{"compound": "YGaSc₂Al₂N₆", "space_group": "C2", "system": "at 4 GPa", "method": "PBE", "hole effective mass mh* harmonically averaged over directions [mₑ]": 0.484}
{"compound": "CsRbSnBr₂Cl₄", "space_group": "I4̄m2", "system": "+3% shear deformation between [100] and [001]", "method": "PBE", "remark": "doubtful: the differences between the cells may be largely numerical noise or rounding", "hole effective mass mh* harmonically averaged over directions [mₑ]": 1.580}
{"compound": "InGaSe₂", "system": "2D sheet", "method": "PBE", "hole effective mass mh* harmonically averaged over directions [mₑ]": 3.176}
{"compound": "LaScAl₂O₆", "space_group": "R32", "method": "LAK", "hole effective mass mh* harmonically averaged over directions [mₑ]": 1.052}
{"compound": "CdSnO₂", "space_group": "P4mm", "system": "at 3 GPa", "method": "r2SCAN+rVV10", "hole effective mass mh* harmonically averaged over directions [mₑ]": 0.640}
{"compound": "SiGe₃O₈", "space_group": "C2", "system": "+3% axial strain in the [100] direction", "method": "r2SCAN", "hole effective mass mh* harmonically averaged over directions [mₑ]": 2.790, "strain energy per atom [meV/atom]": 1.631, "longitudinal stress in uniaxial tension (+) or compression (−) [GPa]": 1.236}
{"compound": "As₄Se₄BrClI₂", "system": "2D sheet, +1.5% uniaxial strain along the shortest lattice vector", "method": "PBE", "hole effective mass mh* harmonically averaged over directions [mₑ]": 1.099}
{"compound": "MgZnSi₂O₆", "space_group": "Cm", "system": "at the lattice parameters of MgZnGe₂O₆", "method": "PBEsol", "remark": "doubtful", "hole effective mass mh* harmonically averaged over directions [mₑ]": 6.400}
{"compound": "Pb₂HfZrO₆", "space_group": "R3m", "system": "at 1.5 GPa", "method": "RPBE", "remark": "doubtful", "hole effective mass mh* harmonically averaged over directions [mₑ]": 0.890}
{"compound": "InB2N3", "space_group": "Cmcm", "method": "rev-vdW-DF2", "remark": "doubtful", "hole effective mass mh* harmonically averaged over directions [mₑ]": 1.008}
{"compound": "NaAuC₂N₂", "space_group": "R3̄", "method": "r2SCAN", "remark": "doubtful", "hole effective mass mh* harmonically averaged over directions [mₑ]": 0.423}
{"compound": "ScYAl2O6", "space_group": "P-3m1", "method": "r2SCAN", "hole effective mass mh* harmonically averaged over directions [mₑ]": 1.193}